Calculated properties

- BeGeP2 in Pmma: DFT-r2SCAN formation energy from the elements -0.25 eV/atom
- Ca2N in R-3m: isotropic Eliashberg theory in r2SCAN Tc from the isotropic Eliashberg equations using r2SCAN with any SOC correction applied 0.0 K
- CdSiSb2 in I-42d: TASK calculated E_gap 0.97 eV
- BeMgNF in R-3m: rev-vdW-DF2 ρ 3.01 g/cm³, energy relative to the most stable decomposition products 64 meV/atom
- AgCuAsP3 in P21: r2SCAN+rVV10 cell volume per atom 18.1 A^3/atom
- silver(I) tungstate in Pnnm, (0 0 1) surface: DFT-r2SCAN VBM depth below vacuum 6.09 eV
- AlLa3O6 in Cmc21: DFT-HSE06 calculated lowest direct bandgap 5.89 eV, ρ 5.79 g/cm³, energy relative to the most stable decomposition products 20 meV/atom
- osmium digermanide in C2/m: DFT-r2SCAN degree of current spin polarization (negative when minority-spin dominated) 0.00 %, smallest principal value of the plasma frequency tensor 0.47 eV, maximum plasma frequency over all directions 1.06 eV, resistivity scaling figure of merit ρ0 × λ 185.0 10⁻¹⁶ Ω m², ρ0λ along the optimal transport axis 106.0 10⁻¹⁶ Ω m², resistivity times electron mean free path along the axis where the product is largest 424.7 10⁻¹⁶ Ω m²
- Na2C3O6 in C2/c: DFT-PBEsol formation energy from the elements -1.49 eV/atom
- IrLaB in P21/c: phonons alone in r2SCAN, at 300 K r2SCAN electron mean free path at 300 K 6.5 nm
- Al3Tc3Hf2Sc4 in P-3m1, (11-20) surface: DFT-r2SCAN γ_surf 1.88 J m-2
- BeCaSiO4 in Cc: DFT-r2SCAN cell volume per atom 11.0 A^3/atom
- InZrSe2S in P-3m1: r2SCAN+D3 magnetic moment 0.00 μB per atom
- Zn2Cu3Ni in P4/mmm: DFT-r2SCAN ρ 8.89 g/cm³, energy relative to the most stable decomposition products 20 meV/atom, cohesive energy per atom 3.33 eV/atom, density of states at the Fermi level 0.29 per eV per atom
- BiTiWO6 in F-43m: r2SCAN, from the optical spectrum plasma frequency of the Drude term 4.05 eV
- Cs2Au6Br in P-3, wavelength: 633, thickness: 10: DFT-r2SCAN redness (a*) 1, CIELAB yellow-blue coordinate b* 8, CIE 1976 a,b chroma 8, solar absorption efficiency of a flat surface 44 %, daylight transmittance at a film thickness of 10 nm 71 %, spectral bandwidth of optical hyperbolicity 1.68 eV
- Sn3In in P-4m2: DFT-r2SCAN formation energy from the elements 0.07 eV/atom
- SnRuK2H6 in Fm-3m: DFT-HSE06 calculated E_gap 1.18 eV
- GaIn4P5 in C2: DFT-HSE06 formation energy from the elements -0.36 eV/atom
- Pt4Zr3Sb4 in I-42m: DFT-r2SCAN magnetic moment 0.00 μB per atom
- MnGe2O6 in P42/mnm, temperature: 300, grain: 20: Boltzmann equation in r2SCAN (remark: without scattering by spins) κl,avg (300 K, phonon BTE, r2SCAN) 35.66 W m-1 K-1, lowest directional κL at 300 K (r2SCAN, phonon BTE) 31.45 W m-1 K-1, r2SCAN Boltzmann-transport lattice thermal conductivity anisotropy (highest/lowest direction) at 300 K 1.40, r²SCAN κl,avg at T = 300 K and grain size d = 20 nm 10.1 W m-1 K-1
- α-tin(II) telluride: HSE06 with spin-orbit coupling where it matters, averaged at 300 K avg. mh* at the HSE06 level 0.07 m0; vs lab value: SnTe (cubic, Fm-3m): hole mass = 0.13 m_e (first valence band)
- Al3AgNa2Se6 in C2/c, temperature: 300: DFT-r2SCAN c-axis lattice thermal conductivity at 300 K from the Boltzmann transport equation with r2SCAN 0.34 W m-1 K-1
- Zr3Al4O12 in P4/nbm, temperature: 300: Boltzmann equation in r2SCAN κl,avg (300 K, phonon BTE, r2SCAN) 7.25 W m-1 K-1, lattice thermal conductivity along the least conductive direction at 300 K (r2SCAN) 7.20 W m-1 K-1, r2SCAN Boltzmann-transport lattice thermal conductivity anisotropy (highest/lowest direction) at 300 K 1.00, r2SCAN BTE mode-averaged phonon linewidth normalized by frequency at 300 K 1.80 %, fractional contribution of intermode tunnelling to κph at T = 300 K from the phonon Boltzmann equation in r2SCAN 12.18 %